DFT results

Task: estimate the PBEsol + Boltzmann transport with a constant mean free path result for MnP-type PdSi [Pnma, no. 62] (after r2SCAN structural relaxation, unit cell with b < a < c) (remark: the same calculation in r2SCAN missed its lab check).
Answer: apparent carrier density 1/(e·abs(⟨R$_H$⟩)) at 295 K 6.43 ×10²² cm⁻³ and carrier Hall mobility normalised to a mean free path of 1 nm at 295 K 0.700 cm2/V·s

Q: What does LAK + Boltzmann transport with a constant mean free path give for Heusler LiNi$_2$Sn (crystal structure from r2SCAN) (remark: the same calculation in r2SCAN missed its lab check; the lattice has imaginary phonons at 295 K in one or more functionals)?
A: The apparent carrier density 1/(e·abs(⟨R$_H$⟩)) at 295 K is 53.5 ×10²² cm⁻³ and the carrier Hall mobility normalised to a mean free path of 1 nm at 295 K is 0.158 cm2/V·s.

Q: What does r2SCAN + spin-orbit coupling + Boltzmann transport with a constant mean free path give for LuPd$_2$Si [Pnma, no. 62] (r2SCAN-relaxed structure, c < b < a) (remark: the same calculation in r2SCAN missed its lab check; so anisotropic that a polycrystal's value can lie far from the mean)?
A: The apparent carrier density 1/(e·abs(⟨R$_H$⟩)) at 295 K is 1.31 ×10²² cm⁻³ and the carrier Hall mobility normalised to a mean free path of 1 nm at 295 K is 1.62 cm2/V·s.

Task: estimate the PBEsol + Boltzmann transport with a constant mean free path result for Nb$_3$B$_4$ [Immm, no. 71] (r2SCAN-optimized geometry with lattice parameters a < b < c) (remark: the same calculation in r2SCAN missed its lab check).
Answer: apparent carrier density 1/(e·abs(⟨R$_H$⟩)) at 295 K 4.74 ×10²² cm⁻³ and carrier Hall mobility normalised to a mean free path of 1 nm at 295 K 1.27 cm2/V·s

Task: estimate the LAK + Boltzmann transport with a constant mean free path result for LuNiAl [P$\bar{6}$2m, no. 189] (crystal structure from r2SCAN) (remark: the same calculation in r2SCAN missed its lab check; so anisotropic that a polycrystal's value can lie far from the mean).
Answer: apparent carrier density 1/(e·abs(⟨R$_H$⟩)) at 295 K 17.8 ×10²² cm⁻³ and carrier Hall mobility normalised to a mean free path of 1 nm at 295 K 0.302 cm2/V·s

Task: estimate the r2SCAN + Boltzmann transport with a constant mean free path result for TaCr2 [Fd-3m] (r2SCAN structure) (remark: this method missed its lab check).
Answer: apparent carrier density 1/(e·abs(⟨R$_H$⟩)) at 295 K 6.97 ×10²² cm⁻³ and carrier Hall mobility normalised to a mean free path of 1 nm at 295 K 0.870 cm2/V·s

Task: estimate the PBEsol + Boltzmann transport with a constant mean free path result for Laves phase KBi$_2$ (crystal structure from r2SCAN) (remark: the same calculation in r2SCAN missed its lab check; without dispersion, so weakly bound layers or chains may lie too far apart).
Answer: apparent carrier density 1/(e·abs(⟨R$_H$⟩)) at 295 K 8.58 ×10²² cm⁻³ and carrier Hall mobility normalised to a mean free path of 1 nm at 295 K 0.494 cm2/V·s

Q: What does r2SCAN + spin-orbit coupling + Boltzmann transport with a constant mean free path give for LuPtSn [P-62m] (r2SCAN structure) (remark: the same calculation in r2SCAN missed its lab check; so anisotropic that a polycrystal's value can lie far from the mean)?
A: The apparent carrier density 1/(e·abs(⟨R$_H$⟩)) at 295 K is 0.494 ×10²² cm⁻³ and the carrier Hall mobility normalised to a mean free path of 1 nm at 295 K is 4.67 cm2/V·s.

Task: estimate the PBEsol + Boltzmann transport with a constant mean free path result for Li$_2$PdSb [F$\bar{4}$3m, no. 216] (crystal structure from r2SCAN) (remark: the same calculation in r2SCAN missed its lab check).
Answer: apparent carrier density 1/(e·abs(⟨R$_H$⟩)) at 295 K 2.53 ×10²² cm⁻³ and carrier Hall mobility normalised to a mean free path of 1 nm at 295 K 2.12 cm2/V·s

Task: estimate the PBEsol + Boltzmann transport with a constant mean free path result for E-phase TiNiSi (after r2SCAN structural relaxation, unit cell with b < a < c) (remark: the same calculation in r2SCAN missed its lab check).
Answer: apparent carrier density 1/(e·abs(⟨R$_H$⟩)) at 295 K 0.371 ×10²² cm⁻³ and carrier Hall mobility normalised to a mean free path of 1 nm at 295 K 1.63 cm2/V·s

Q: What does r2SCAN + Boltzmann transport with a constant mean free path give for Y$_5$Si$_3$C [P6$_3$/mcm, no. 193] (crystal structure from r2SCAN) (remark: this method missed its lab check; the bands' parts of the mean Hall coefficient nearly cancel, so unequal scattering could change even its sign; so anisotropic that a polycrystal's value can lie far from the mean)?
A: The apparent carrier density 1/(e·abs(⟨R$_H$⟩)) at 295 K is 1.67 ×10²² cm⁻³ and the carrier Hall mobility normalised to a mean free path of 1 nm at 295 K is 1.23 cm2/V·s.

Task: estimate the PBEsol + Boltzmann transport with a constant mean free path result for Ca$_2$Pt$_2$Cd [Immm, no. 71] (r2SCAN-optimized geometry with lattice parameters a < b < c) (remark: the same calculation in r2SCAN missed its lab check).
Answer: apparent carrier density 1/(e·abs(⟨R$_H$⟩)) at 295 K 5.03 ×10²² cm⁻³ and carrier Hall mobility normalised to a mean free path of 1 nm at 295 K 0.852 cm2/V·s

Task: estimate the PBEsol + Boltzmann transport with a constant mean free path result for BaCd [Pm$\bar{3}$m, no. 221] (crystal structure from r2SCAN) (remark: the same calculation in r2SCAN missed its lab check).
Answer: apparent carrier density 1/(e·abs(⟨R$_H$⟩)) at 295 K 2.87 ×10²² cm⁻³ and carrier Hall mobility normalised to a mean free path of 1 nm at 295 K 1.34 cm2/V·s

Q: What does r2SCAN + Boltzmann transport with a constant mean free path give for β-LiSn (crystal structure from r2SCAN) (remark: this method missed its lab check)?
A: The apparent carrier density 1/(e·abs(⟨R$_H$⟩)) at 295 K is 1.27 ×10²² cm⁻³ and the carrier Hall mobility normalised to a mean free path of 1 nm at 295 K is 2.48 cm2/V·s.

Task: estimate the HSE06 + Boltzmann transport with a constant mean free path result for Y$_5$Ir$_2$ [C2/c, no. 15] (r2SCAN-relaxed structure, b < c < a) (remark: the same calculation in r2SCAN missed its lab check).
Answer: apparent carrier density 1/(e·abs(⟨R$_H$⟩)) at 295 K 5.04 ×10²² cm⁻³ and carrier Hall mobility normalised to a mean free path of 1 nm at 295 K 0.327 cm2/V·s

Q: What does r2SCAN + spin-orbit coupling + Boltzmann transport with a constant mean free path give for Y$_3$Ni$_7$B$_2$ [P6$_3$/mmc, no. 194] (crystal structure from r2SCAN) (remark: the same calculation in r2SCAN missed its lab check)?
A: The apparent carrier density 1/(e·abs(⟨R$_H$⟩)) at 295 K is 1.21 ×10²² cm⁻³ and the carrier Hall mobility normalised to a mean free path of 1 nm at 295 K is 2.59 cm2/V·s.